Calculated properties

Within r2SCAN+rVV10 shifted to the HSE06 gap, C12H13BrO2 in C2 is found to have a refractive index at 589 nm (nearly perpendicular to the bc plane) of 1.62, a refractive index at 589 nm (along b) of 1.76 and a refractive index at 589 nm (at 9° from c) of 1.87.